Simulation summary

rev-vdW-DF2 predicts that the elementary step SiCl<sub>2</sub>I<sub>2</sub>* → SiCl<sub>2</sub>I* + I* at the Co/Si-terminated (110) surface of CoSi<sub>2</sub> has a stretched Si-I bond length in the TS geometry (bond breaking) of 2.97 Å, a magnitude of the imaginary vibrational wavenumber at the saddle point, slab kept rigid of 15 cm-1, a total net Bader charge of the adsorbed species in the TS geometry of -0.31 e and a ΔE<sub>ZPE</sub>‡ for the forward reaction of -0.03 eV. rev-vdW-DF2 predicts that SiCl<sub>2</sub>I<sub>2</sub>* → SiCl<sub>2</sub>I* + I* on the Ni/Si-terminated NiSi(010) surface (lattice parameters b < a < c) has a stretched Si-I bond length in the TS geometry (bond breaking) of 2.81 Å, a magnitude of the imaginary vibrational wavenumber at the saddle point, slab kept rigid of 42 cm-1, a total net Bader charge of the adsorbed species in the TS geometry of -0.29 e and a ΔE<sub>ZPE</sub>‡ for the forward reaction of -0.02 eV. rev-vdW-DF2 predicts that the reaction SiH2I2* → SiH2I* + I* on Ni-terminated δ-Ni2Si(100) (axes b < a < c) precovered with 5.7 I per nm² (surface cell area 1.05 nm²) (remark: a lower path, on which other bonds change too, may exist) has a stretched Si-I bond length in the TS geometry (bond breaking) of 3.24 Å, a magnitude of the imaginary vibrational wavenumber at the saddle point, slab kept rigid of 51 cm-1, a total net Bader charge of the adsorbed species in the TS geometry of -0.22 e and a ΔE<sub>ZPE</sub>‡ for the forward reaction of -0.01 eV.